At the r2SCAN+rVV10 level, LiTlCl4 [C2/m] shows an elastic stiffness constant C$_{46}$ of -2.7 GPa. At the DFT (r2SCAN) level, GaFe$_5$ [C2/m, monoclinic] shows an elastic stiffness constant C$_{44}$ of 114 GPa, an elastic stiffness constant C$_{55}$ of 109 GPa, an elastic stiffness constant C$_{66}$ of 46.1 GPa, an elastic stiffness constant C$_{15}$ of 24.9 GPa, an elastic stiffness constant C$_{25}$ of 25.6 GPa and an elastic stiffness constant C$_{35}$ of -47.2 GPa. According to DFT (r2SCAN), BiTlP$_2$S$_6$ [P2$_1$, monoclinic] has an elastic stiffness constant C$_{46}$ of 1.4 GPa. At the DFT (r2SCAN) level, Cr$_5$InS$_8$ [P1, triclinic] shows an elastic stiffness constant C$_{24}$ of -11.4 GPa, an elastic stiffness constant C$_{25}$ of -0.3 GPa, an elastic stiffness constant C$_{26}$ of 3.0 GPa, an elastic stiffness constant C$_{34}$ of -4.2 GPa, an elastic stiffness constant C$_{35}$ of -1.4 GPa and an elastic stiffness constant C$_{36}$ of 0.3 GPa. According to DFT (r2SCAN), HfZrCu2Ge4 [P4mm] has an elastic stiffness constant C$_{11}$ of 221 GPa, an elastic stiffness constant C$_{12}$ of 85.6 GPa, an elastic stiffness constant C$_{13}$ of 90.6 GPa, an elastic stiffness constant C$_{33}$ of 185 GPa, an elastic stiffness constant C$_{44}$ of 93.6 GPa and an elastic stiffness constant C$_{66}$ of 96.6 GPa. At the r2SCAN+rVV10 level, C$_{12}$H$_{18}$Au$_2$CuN$_6$ [P2$_1$, monoclinic] shows an elastic stiffness constant C$_{44}$ of 5.0 GPa, an elastic stiffness constant C$_{55}$ of 12.2 GPa, an elastic stiffness constant C$_{66}$ of 8.0 GPa, an elastic stiffness constant C$_{15}$ of -1.3 GPa, an elastic stiffness constant C$_{25}$ of 1.0 GPa and an elastic stiffness constant C$_{35}$ of 1.3 GPa. At the r2SCAN+rVV10 level, As2Te2S [R-3m] shows an elastic stiffness constant C$_{11}$ of 112 GPa, an elastic stiffness constant C$_{12}$ of 23.2 GPa, an elastic stiffness constant C$_{13}$ of 17.4 GPa, an elastic stiffness constant C$_{33}$ of 39.0 GPa, an elastic stiffness constant C$_{44}$ of 13.5 GPa and an elastic stiffness constant C$_{14}$ of -6.9 GPa. According to r2SCAN+U, AgCo(SeO4)2 [C2/m] (remark: elastically unstable) has an elastic stiffness constant C$_{11}$ of 75.6 GPa, an elastic stiffness constant C$_{12}$ of 43.3 GPa, an elastic stiffness constant C$_{13}$ of 32.7 GPa, an elastic stiffness constant C$_{22}$ of 153 GPa, an elastic stiffness constant C$_{23}$ of 55.3 GPa and an elastic stiffness constant C$_{33}$ of 82.9 GPa. At the DFT (r2SCAN) level, VHf$_2$S$_4$ [C2/m, monoclinic] shows an elastic stiffness constant C$_{46}$ of -3.3 GPa. According to DFT (r2SCAN), MgSn2F6 [P21/c] has an elastic stiffness constant C$_{46}$ of 3.1 GPa. At the r2SCAN+U level, MoSc$_2$CaO$_6$ [P1, triclinic] shows an elastic stiffness constant C$_{11}$ of 284 GPa, an elastic stiffness constant C$_{12}$ of 148 GPa, an elastic stiffness constant C$_{13}$ of 109 GPa, an elastic stiffness constant C$_{22}$ of 272 GPa, an elastic stiffness constant C$_{23}$ of 109 GPa and an elastic stiffness constant C$_{33}$ of 224 GPa. According to DFT (r2SCAN), VRhCuS$_4$ [Imma, orthorhombic] has an elastic stiffness constant C$_{44}$ of 40.6 GPa, an elastic stiffness constant C$_{55}$ of 36.9 GPa and an elastic stiffness constant C$_{66}$ of 36.2 GPa.